## Ti2Pt3Se10 (C2/m), sheet, 1 layer
r2SCAN+D3(BJ) results
calculated energy band gap: 0.37 eV

## Sr5Se4Te (I4/m, no. 87)
PET-OMAD-S+D3(BJ) (machine-learned potential) results
mean atomic volume: 29.7 Å³ per atom